First-principles data

[r²SCAN+rVV10] C6H6CdN4 (P-1): minimum carbon–hydrogen bond distance d_min = 1.08 Å, minimum carbon–nitrogen bond distance d_min = 1.16 Å, minimum cadmium–carbon bond distance d_min = 2.19 Å, minimum cadmium–nitrogen bond distance d_min = 2.31 Å
[r²SCAN+U] orthorhombic MgTi₂O₄ (Imma): minimum titanium–oxygen bond distance d_min = 1.95 Å, minimum magnesium–oxygen bond distance d_min = 2.08 Å
[DFT (r2SCAN)] AgIF6 (Fm-3m): minimum iodine–fluorine bond distance d_min = 2.00 Å, minimum silver–fluorine bond distance d_min = 2.40 Å
[DFT (r2SCAN)] YCo2Ga3 (Cmcm): minimum cobalt–gallium bond distance d_min = 2.35 Å, minimum yttrium–gallium bond distance d_min = 2.96 Å
[DFT (r2SCAN)] tetragonal SrPtSi₃ (I4mm): minimum platinum–silicon bond distance d_min = 2.43 Å, minimum strontium–silicon bond distance d_min = 3.22 Å
[r²SCAN+rVV10] orthorhombic NbVW₂S₈ (Pmm2): minimum vanadium–sulfur bond distance d_min = 2.36 Å, minimum tungsten–sulfur bond distance d_min = 2.39 Å, minimum niobium–sulfur bond distance d_min = 2.44 Å
[DFT (r2SCAN)] tetragonal ScRuAl (I4mm): minimum ruthenium–aluminum bond distance d_min = 2.58 Å, minimum scandium–ruthenium bond distance d_min = 2.77 Å
[r²SCAN+rVV10] monoclinic C₄H₃BrN₂O (P2₁/c): minimum hydrogen–nitrogen bond distance d_min = 1.05 Å, minimum carbon–hydrogen bond distance d_min = 1.09 Å, minimum carbon–oxygen bond distance d_min = 1.23 Å, minimum carbon–nitrogen bond distance d_min = 1.32 Å, smallest carbon–carbon separation d_min = 1.37 Å, minimum carbon–bromine bond distance d_min = 1.88 Å
[DFT (r2SCAN)] orthorhombic SrPt₂Al₅ (Immm): minimum platinum–aluminum bond distance d_min = 2.39 Å, minimum strontium–platinum bond distance d_min = 3.35 Å
[DFT (r2SCAN)] orthorhombic CuAgSn (Immm): smallest copper–copper separation d_min = 2.65 Å, minimum copper–silver bond distance d_min = 2.71 Å, minimum copper–tin bond distance d_min = 2.76 Å
[DFT (r2SCAN)] tetragonal LaYCuZn (P4mm): minimum yttrium–copper bond distance d_min = 2.95 Å, minimum yttrium–zinc bond distance d_min = 3.05 Å, minimum lanthanum–copper bond distance d_min = 3.24 Å
[DFT (r2SCAN)] orthorhombic GdPdAl (Pnma): minimum palladium–aluminum bond distance d_min = 2.60 Å, minimum gadolinium–palladium bond distance d_min = 2.85 Å